DFT results

Formula & Case & Method & Remark & Result \\
\hline
non-crystalline Ga-Zn oxide of metal composition Ga:Zn = 5:1 & O atom (bonded to 2 Ga and 1 Zn; to 3 Ga and 1 Zn without the defect; 4.00 Å from the defect) at interstitial H (charge -1; as a hydroxyl; nearest metals Ga at 2.4 Å, Ga at 2.4 Å, Zn at 2.9 Å, Ga at 2.9 Å and Ga at 3.3 Å) & HSE06 on r2SCAN geometries & such values missed their lab check; a learned potential made the glass; metals trap two of the electrons, and in HSE06 such forms are almost never as stable as charge +1 & ¹⁷O quadrupole coupling C_Q (eQV_zz/h) 4.33 MHz \\
low-density amorphous InGaZnO$_{4}$ (5.53 g/cm³) & O atom (bonded to 1 In, 1 Ga and 1 Zn; 3.53 Å from the defect) at interstitial H (charge -1; as H on metal; nearest metals Zn at 1.7 Å, Zn at 1.9 Å, Zn at 2.1 Å, Ga at 2.7 Å and Zn at 2.7 Å) & HSE06 on r2SCAN geometries & such values missed their lab check; a learned potential made the glass; usually not the lowest form at this charge & ¹⁷O quadrupole coupling C_Q (eQV_zz/h) 4.63 MHz \\
non-crystalline In-Ga oxide of metal composition In:Ga = 1:1 & O atom (bonded to 2 In and 1 Ga; 2.72 Å from the defect) at an O vacancy (charge 0; the missing O was bonded to 2 In and 1 Ga; nearest metals Ga at 1.5 Å, In at 1.7 Å, In at 2.7 Å, Ga at 3.1 Å and Ga at 3.2 Å) & HSE06 on r2SCAN geometries & such values missed their lab check; a learned potential made the glass; the sign means little, as η is near 1 & ¹⁷O quadrupole coupling C_Q (eQV_zz/h) -5.12 MHz \\
a-InGaZnO (In:Ga:Zn = 10:1:1) & O atom (bonded to 3 In and 1 Ga at 1.99 to 2.46 Å), non-defective cell, melt-quench realization 3 & LAK on r2SCAN geometries & such values missed their lab check; a learned potential made the glass & ¹⁷O quadrupole coupling C_Q (eQV_zz/h) 1.10 MHz \\
a-InGaZnO (In:Ga:Zn = 3:1:1) & O atom (bonded to 2 In, 1 Ga and 1 Zn; 3.90 Å from the defect) at interstitial H (charge -1; as a hydroxyl; nearest metals Zn at 2.5 Å, Ga at 2.5 Å, Zn at 2.5 Å, In at 2.6 Å and In at 2.8 Å) & HSE06 on r2SCAN geometries & such values missed their lab check; a learned potential made the glass; it may ionize in a larger cell; metals trap two of the electrons, and in HSE06 such forms are almost never as stable as charge +1; includes a lasting rearrangement of the glass & ¹⁷O quadrupole coupling C_Q (eQV_zz/h) -2.12 MHz \\
a-InGaZnO (In:Ga:Zn = 2:2:1) & O atom (bonded to 2 Ga and 1 Zn; 3.71 Å from the defect) at interstitial H (charge -1; as H on metal; nearest metals In at 1.8 Å, Ga at 2.7 Å, In at 2.9 Å, Ga at 3.3 Å and Ga at 3.7 Å) & HSE06 on r2SCAN geometries & such values missed their lab check; a learned potential made the glass; usually not the lowest form at this charge; includes a lasting rearrangement of the glass & ¹⁷O quadrupole coupling C_Q (eQV_zz/h) 5.71 MHz \\
amorphous In-Ga-Zn oxide (In:Ga:Zn = 1:3:2) & O atom (bonded to 1 In, 2 Ga and 1 Zn; 2.58 Å from the defect) at an O vacancy holding one H (charge +1; as H on metal; the missing O was bonded to 1 In and 3 Ga; nearest metals Ga at 1.6 Å, Ga at 2.3 Å, In at 2.4 Å, Ga at 2.5 Å and Ga at 3.1 Å) & r2SCAN & such values missed their lab check; a learned potential made the glass & ¹⁷O quadrupole coupling C_Q (eQV_zz/h) 2.79 MHz; EFG asymmetry parameter η 0.54 \\
a-InGaZnO (In:Ga:Zn = 4:2:3) & O atom (bonded to 1 In and 2 Ga; to 1 In, 2 Ga and 1 Zn without the defect; 3.47 Å from the defect) at interstitial H (charge -1; as H on metal; nearest metals In at 1.8 Å, In at 2.0 Å, Ga at 2.8 Å, Zn at 3.3 Å and Zn at 3.4 Å) & r2SCAN & such values missed their lab check; a learned potential made the glass; usually not the lowest form at this charge; includes a lasting rearrangement of the glass & ¹⁷O quadrupole coupling C_Q (eQV_zz/h) -3.21 MHz; EFG asymmetry parameter η 0.35 \\
amorphous In-Ga oxide (In:Ga = 3:1) & O atom (bonded to 4 In at 2.13 to 2.53 Å), defect-free, quenched sample 1 & LAK on r2SCAN geometries & such values missed their lab check; a learned potential made the glass & ¹⁷O quadrupole coupling C_Q (eQV_zz/h) 2.35 MHz \\
Ga$_{2}$O$_{3}$ (amorphous) & O atom (bonded to 3 Ga; 3.18 Å from the defect) at an O vacancy holding one H (charge +1; as H on metal; the missing O was bonded to 3 Ga; nearest metals Ga at 1.7 Å, Ga at 2.5 Å, Ga at 2.6 Å, Ga at 3.6 Å and Ga at 3.6 Å) & LAK on r2SCAN geometries & such values missed their lab check; a learned potential made the glass; includes a lasting rearrangement of the glass; the sign means little, as η is near 1 & ¹⁷O quadrupole coupling C_Q (eQV_zz/h) 3.47 MHz \\
a-InGaZnO (In:Ga:Zn = 2:1:3) & O atom (bonded to 1 In and 2 Zn at 1.84 to 2.11 Å), non-defective cell, melt-quench realization 2 & HSE06 on r2SCAN geometries & such values missed their lab check; a learned potential made the glass & ¹⁷O quadrupole coupling C_Q (eQV_zz/h) 4.19 MHz \\
non-crystalline Ga-Zn oxide of metal composition Ga:Zn = 2:1 & O atom (bonded to 1 Ga and 2 Zn at 1.82 to 1.94 Å), non-defective cell, melt-quench realization 2 & HSE06 on r2SCAN geometries & such values missed their lab check; a learned potential made the glass & ¹⁷O quadrupole coupling C_Q (eQV_zz/h) 5.57 MHz \\